Calculated properties

crystal	symmetry	case	theory	remark	result
MgYSc2Zn4	No. 166	(10-10) face, thickness t = 5.4 Å	r²SCAN	-	N(E) within ~0.2 eV of E_F 0.773 states/eV per atom
Fe4PdPtB4	No. 83	-	HSE06	-	N(E) within ~0.4 eV of E_F 0.348 states/eV per atom; spin polarisation in the vicinity of the Fermi level -32.86 %; maximum spin magnetic moment on a single atom 3.231 Bohr magnetons
Pt7Cu	Fm-3m	In substituting for Cu, 1 in 4	PBEsol	-	N(E) within ~0.4 eV of E_F 1.079 states/eV per atom
InAlAsSb	No. 156	neutral point defect As_Sb (next to 4 In), 32-atom simulation cell, with respect to the elemental phases	optB88-vdW	doubtful: it includes the strain energy of another functional's geometry	defect formation enthalpy ΔH_f -0.54 eV
Nb3GaC	No. 63	point defect Ti_Nb (14-fold site), substitution level 1/18	HSE06	-	N(E) within ~0.4 eV of E_F 0.350 states/eV per atom
TiRu3P2	No. 26	(010) face, thickness t = 13.6 Å	PET-MAD-S 1.6 (machine-learned potential)	-	surface energy σ 2.44 J/m²
CdZn5S6	No. 146	neutral point defect Li_i, calculated in a cell of 24 atoms	HSE06	-	calculated widest DOS gap near the Fermi level E_F 2.892 eV; calculated E_LUMO − E_HOMO 0.000 eV
Ta3Ag2	No. 139	(110) face, thickness t = 7.1 Å	r²SCAN	-	workfunction 4.56 eV
YNi4Sb2	No. 136	(001) face, thickness t = 10.0 Å	PBEsol	-	N(E) within ~0.2 eV of E_F 0.914 states/eV per atom
BaSrCrO4	No. 11	(010) face, thickness t = 5.8 Å	HISS	-	calculated band gap 4.12 eV
Zr2Ge	-	slab model of the (101) surface, approximately 10 Å thick, with Fe on the outermost Ge sites	r²SCAN	-	N(E) within ~0.2 eV of E_F 0.870 states/eV per atom
CaLa2Ag5Au	No. 38	-	PBEsol	-	N(E) within ~0.4 eV of E_F 0.677 states/eV per atom; Hill shear modulus 16.46 GPa; Young's modulus (Voigt–Reuss–Hill average) 45.10 GPa; maximum phonon frequency at Γ (simulation cell) 172.2 cm-1; mixing enthalpy with respect to P6/mmm CaLa2Ag6 and P6/mmm CaLa2Au6 -11.52 meV/atom; Voigt-Reuss-Hill Poisson ratio ν_VRH 0.370
SrLa2Ag	No. 99	(110) face, thickness t = 5.3 Å	r2SCAN+D3(BJ)-ATM+SOC	-	surface energy σ 0.68 J/m²
BaHfV2O8	No. 164	point defect N_O (3-fold site), x_N = 12.5%	r²SCAN	-	calculated widest DOS gap near the Fermi level E_F 1.197 eV; calculated E_LUMO − E_HOMO 0.578 eV
Sc5GeS5	No. 12	(010) face, thickness t = 7.8 Å	LDA	-	workfunction 4.06 eV
BiSeI	P21/m	Te substituting for I, 1 in 8	r2SCAN+D3(BJ)	doubtful	total magnetic moment per cell 0.339 Bohr magnetons; maximum spin magnetic moment on a single atom 0.156 Bohr magnetons
Sn4GeTe5	No. 166	(11-20) face, thickness t = 4.4 Å	PBEsol	-	electron affinity (EA) 3.87 eV
Hf4Ti2SiGe3	No. 38	-	HSE06	-	calculated band gap 0.00 eV
CaZr5N6	C2/m	-	PET-MAD-S 1.6 (machine-learned potential)	-	formation energy per atom -1.91 eV per atom
TaRhGe	Pnma	(010) surface, 5.7 Å film	rev-vdW-DF2	-	workfunction 4.93 eV
delta′-NbN	No. 194	point defect B_N, substitution level 1/18	HSE06	-	substitution energy 1.98 eV
InAl3P3As	No. 8	(010) face, thickness t = 6.0 Å	PBEsol	-	ionization energy 5.48 eV
Pd2NiAu	No. 123	(110) face, thickness t = 3.9 Å	HSE12	-	maximum spin magnetic moment on a single atom 1.638 Bohr magnetons
HfTi2Se	Cmcm	(110) surface, 9.9 Å film	r²SCAN	-	surface energy σ 2.02 J/m²
Bi4S3O3	No. 9	-	HSE06	-	calculated band gap 1.94 eV
antiperovskite Ca3SnO	Pm-3m	Ge substituting for Sn, 1 in 8	MACE-MPA-0+D3(BJ) (machine-learned potential)	-	substitution energy 0.39 eV
LaCr2P2	No. 139	(101) face, thickness t = 10.7 Å	HSE03	doubtful: it includes the strain energy of another functional's geometry	surface energy σ 1.03 J/m²
Sr2SbBr	R-3m	(11-20) surface, 11.9 Å film	HSE06	-	calculated band gap 1.24 eV
V2W7	No. 164	-	HSE06	-	calculated band gap 0.00 eV
CrCo7Rh	No. 44	-	MACE-MPA-0 (machine-learned potential)	-	Hill shear modulus 110.3 GPa; Young's modulus (Voigt–Reuss–Hill average) 279.8 GPa; maximum phonon frequency at Γ (simulation cell) 228.5 cm-1; mixing enthalpy with respect to I4/mmm CrRh8 and I4/mmm CrCo8 22.95 meV/atom; Voigt-Reuss-Hill Poisson ratio ν_VRH 0.268; polycrystalline longitudinal sound velocity 6.141 km s⁻¹
CdNiF4	Cmmm	-	r²SCAN	doubtful	directional harmonic mean hole mass ⟨1/m_h*⟩⁻¹ 9.303 m_0
Si	No. 11	(010) face, H-passivated thin film, t = 7.7 Å	r2SCAN+rVV10	-	electron affinity (EA) 3.05 eV